When LuYTa₂O₈ (P2, No. 3) is calculated with r2SCAN, the mean distance between the lutetium site and the 8 closest atoms is 2.344 Å.